First-principles data

Within r2SCAN+rVV10//rev-vdW-DF2, CH3CHCH* → CH2CHCH* + H* on the Al-terminated θ-CuAl2(001) surface (remark: the same calculation in rev-vdW-DF2 missed its lab check) is found to have an activation energy from the adsorbed reactant of 1.28 eV.

gaseous HfMeF2 (name: difluoro(methyl)hafnium) was studied in ωB97M-V//ωB97X-D3(BJ), where its Hf 6s contribution to the orbital occupied by the extra electron at the optimized anion geometry equals 48 %, its Hf 5d contribution to the orbital occupied by the extra electron at the optimized anion geometry equals 43 %, its excess-electron orbital weight outside the occupied free-atom shells (relaxed anion) equals 7 % and its rms radius of the anion orbital holding the extra electron after geometry relaxation equals 2.2 Å.

Within HSE06 on r2SCAN geometries, an O atom (bonded to 3 Ga; 2.55 Å from the defect) at an O vacancy holding one H (charge -1; as H on metal; the missing O was bonded to 1 In, 1 Ga and 1 Zn; nearest metals In at 1.6 Å, Ga at 1.7 Å, Zn at 2.5 Å, Zn at 2.7 Å and Ga at 3.7 Å) in amorphous InGaZnO4 (a-InGaZnO4) (remark: such values missed their lab check; a learned potential made the glass; metals trap two of the electrons, and in HSE06 such forms are almost never as stable as charge +1) is found to have a ¹⁷O QCC (C_Q) of 5.90 MHz.

Within B2GP-PLYP-D3(BJ)//ωB97X-D3(BJ), the gas-phase dissociative ionization e⁻ + InMe2(NC4H8) → InMe2⁺ + NC4H8 + 2 e⁻ (ligand: pyrrolidino) (remark: not checked against measurements) is found to have a thermodynamic energy threshold E_thr at 0 K of 8.49 eV.

Within LAK on r2SCAN geometries, an O atom (bonded to 3 In at 2.07 to 2.15 Å) in amorphous indium-zinc oxide (5:1 In:Zn) (melt-quench model no. 2, without defects) (remark: such values missed their lab check; a learned potential made the glass) is found to have a ¹⁷O QCC (C_Q) of 1.78 MHz.

PRuTi [P-62m] (DFT-r2SCAN optimised crystal structure) was studied in HSE, where its average Fermi velocity equals 3.08 ×10⁵ m/s.

Within transition-state theory on HSE06-D3(BJ)//r2SCAN+rVV10, Mo(CO)6 adsorbed on a full inhibitor layer of isopropanol (bound by iPrOH + OH* → C3H7O* + H2O; 3.6 per nm²) on a-Al2O3 (7.2 OH/nm²) (cell footprint 1.11 nm²) (remark: not checked against measurements; one patch of a glass that a learned potential made; the slab has a lower form; with estimated vibrations) is found to have an Arrhenius Ea for molecular desorption at 250 °C of 0.37 eV, a log10(k_des/s⁻¹) for molecular desorption at 150 °C of 12.0 and a log10(k_des/s⁻¹) for molecular desorption at 250 °C of 12.9.

Within RPBE//rev-vdW-DF2, the reaction SiC* → C* + Si* on Mo(110) is found to have an activation energy from the adsorbed reactant of 0.30 eV.